HSE06-D3(BJ)//r2SCAN+rVV10 run on H-Ge(111) surface with each top Ge atom singly terminated, etch step (*Ge)GeH(OH)2 → *GeH + Ge(OH)2(g) (Ge(OH)2 leaving), periodic slab with a lateral area of 1.25 nm² (remark: r2SCAN+rVV10 missed its lab check on barriers) finished: activation barrier = 1.97 eV, reverse barrier (from the adsorbed products) = 1.29 eV
r2SCAN+rVV10 run on α-cristobalite SiO2(101) surface with 4.9 single silanol groups/nm², reaction O-H* + SiMe(OMe)3 + MeNH2 → O-SiMe(OMe)2* + MeOH + MeNH2 (first ligand exchange), periodic cell with a 1.63 nm² cross section (remark: this method missed its lab check on barriers) finished: activation barrier (from the adsorbed state) = 0.58 eV, transition-state energy (relative to the separated reactants) = -1.28 eV, reverse barrier (from the adsorbed products) = 0.50 eV, overall barrier (largest rise from any state to a later one, desorption included) = 1.27 eV